First-principles data

copper substituting for nickel at the Σ3 (111)[1-10] symmetric tilt grain boundary in fluorite NiSi2, one solute atom per 0.88 nm² / DFT-PBEsol (remark: not checked against measurements) / energy change on moving the solute from a substitutional site in bulk NiSi2 to the most stable segregation site: -0.68 eV